{"compound": "K2MgSn", "space_group": "P63/mmc", "system": "(0001) surface", "method": "DFT (r2SCAN)", "work function φ [eV]": 1.5}
{"compound": "CsFeSe2", "space_group": "C2/c", "system": "(111) surface", "method": "r2SCAN+rVV10", "work function φ [eV]": 4.0}
{"compound": "Mn3Al5", "space_group": "I4/mmm, #139", "system": "(114) slab", "method": "DFT (r2SCAN)", "work function φ [eV]": 4.5}
{"compound": "TiNbFe4Sn2", "space_group": "P4/mmm, #123", "system": "(211) slab", "method": "DFT (r2SCAN)", "work function φ [eV]": 4.0}
{"compound": "FeRu", "space_group": "Pm-3m, #221", "system": "(110) slab", "method": "DFT (r2SCAN)", "work function φ [eV]": 4.8}
{"compound": "TiMoC2", "space_group": "R-3m, #166", "system": "(10-14) slab", "method": "DFT (r2SCAN)", "work function φ [eV]": 3.9}
{"compound": "Sc3CoAs2", "space_group": "Pnma, #62", "system": "(101) slab, ISPIN = 1", "method": "DFT (r2SCAN)", "work function φ [eV]": 3.0}
{"compound": "Ti4MoNi3", "space_group": "P4/mmm", "system": "(301) surface, no spin", "method": "DFT (r2SCAN)", "work function φ [eV]": 4.1}
{"compound": "Ba10Ni5O17", "space_group": "Immm, #71", "system": "(001) slab", "method": "DFT (r2SCAN)", "work function φ [eV]": 2.2}
{"compound": "CaCo3O6", "space_group": "Cmcm, #63", "system": "(010) slab", "method": "DFT (r2SCAN)", "work function φ [eV]": 5.7}
{"compound": "Ta2TcC2", "space_group": "P4/nmm, #129", "system": "(001) slab", "method": "DFT (r2SCAN)", "work function φ [eV]": 2.8}
{"compound": "Cr2VTe3", "space_group": "P63/mcm, #193", "system": "(11-22) slab", "method": "r2SCAN+rVV10", "work function φ [eV]": 4.2}
{"compound": "HfTi3", "space_group": "R-3m", "system": "(10-14) surface", "method": "DFT (r2SCAN)", "work function φ [eV]": 3.2}
{"compound": "Ca3La12Ni5N15", "space_group": "P2", "system": "(103) surface", "method": "DFT (r2SCAN)", "work function φ [eV]": 2.3}
{"compound": "Co7Ge3", "space_group": "C2/m, #12", "system": "(010) slab", "method": "DFT (r2SCAN)", "work function φ [eV]": 4.7}
{"compound": "Nb2WCoB3", "space_group": "Cmcm, #63", "system": "(113) slab", "method": "DFT (r2SCAN)", "work function φ [eV]": 4.6}
{"compound": "Hf2TeSe", "space_group": "P-6m2", "system": "(11-20) surface", "method": "DFT (r2SCAN)", "work function φ [eV]": 3.5}
{"compound": "NiGa", "space_group": "P213, #198", "system": "(100) slab, ISPIN = 1", "method": "DFT (r2SCAN)", "work function φ [eV]": 4.5}
{"compound": "HfMnAs", "space_group": "Pnma", "system": "(013) surface", "method": "DFT (r2SCAN)", "work function φ [eV]": 3.9}
{"compound": "PbZr2O2", "space_group": "I4/mmm, #139", "system": "(102) slab", "method": "DFT (PBEsol)", "work function φ [eV]": 3.6}
{"compound": "HfMnP", "space_group": "Pnma, #62", "system": "(112) slab", "method": "DFT (r2SCAN)", "work function φ [eV]": 4.0}
{"compound": "Th3AuAsSe", "space_group": "Imm2", "system": "(010) surface", "method": "r2SCAN+rVV10", "work function φ [eV]": 3.2}
{"compound": "Hf3Ti2N6", "space_group": "C2/m", "system": "(10-1) surface", "method": "DFT (r2SCAN)", "work function φ [eV]": 3.0}
{"compound": "TaNb2", "space_group": "I4/mmm, #139", "system": "(110) slab", "method": "DFT (r2SCAN)", "work function φ [eV]": 4.6}